Computed values

Cd₂O₃Zn [Cc] by PBEsol+D3(BJ) (remark: doubtful: it includes the strain energy of another functional's geometry) -> ΔE_f -1.1 eV per atom
CaCuGeH [P4/nmm] by MACE-MPA-0 (machine-learned potential) -> ΔE_f -0.4 eV per atom